Calculated properties

LAK ΔSCF on r²SCAN geometries predicts that an In atom (neighbours O at 2.07, 2.10, 2.13, 2.21 and 2.23 Å; nearest metal Ga at 3.09 Å) in low-density amorphous InGaZnO4 (5.53 g/cm³) (defect-free quenched configuration #4) (remark: not checked against measurements; a learned potential made the glass) has an In 3d core-level shift (CLS) from the mean In binding energy in the pristine film of -0.07 eV.